Calculated properties

We ran DFT-r2SCAN on an O vacancy with added 2 H near the interface of amorphous Al2O3 on β-Ga2O3(-201) (in the amorphous Al₂O₃, 1.1 Å away from interface 1) (remark: one site in one model; this method missed its lab check) and found that its aluminum-hydrogen bond length, charge state +2 is 1.690 Å, its harmonic wavenumber of the Al-H stretching vibration for charge state +2 is 1474 cm⁻¹, its Al-H stretching-mode wavenumber including anharmonicity, charge state +2 is 1425 cm⁻¹, its harmonic Al-D stretch wavenumber at charge state +2 is 1061 cm⁻¹ and its anharmonic Al-D LVM wavenumber, q = +2 is 1035 cm⁻¹.